Crystal	Space group	Case	Theory	Remark	Result
Na₃LiI₄	P4̄3m, cubic	-	r²SCAN	-	formation energy -1.52 eV/atom
HfLi	P6̄m2, hexagonal	-	GGA-PBE	-	density of states within about 0.2 eV of the Fermi level 1.063 states/eV per atom; mean Fermi velocity 3.683 10⁵ m/s
Ge₄S₂SeTe	Pm, monoclinic	+2% (001) biaxial strain	GLLB-SC	-	calculated band gap 1.25 eV
Cr2SiO4	Fddd	+3% uniaxial strain along [001], other dimensions held	SevenNet-l3i5 (machine-learned potential)	-	energy relative to the unstrained cell 9.282 meV/atom; uniaxial stress, positive in tension 8.257 GPa
Fe₂PtNi	Cmmm, orthorhombic	-	GGA-PBE	doubtful: it includes the strain energy of another functional's geometry	formation energy -0.12 eV/atom
Cs₃Cl₂Br	P6̄m2, hexagonal	-	GGA-PBE	-	electron effective mass 0.42 m_e
WNbS₂Se₂	P3m1, trigonal	-	GFN1-xTB (tight binding)	doubtful: it relaxed to a cell whose proportions differ from the given one's by over 8%	bulk modulus 56 GPa
Ba₈Sb₄OH₂	I4/mmm, tetragonal	+2.4% (001) biaxial strain	GGA-PBEsol	-	calculated band gap 0.57 eV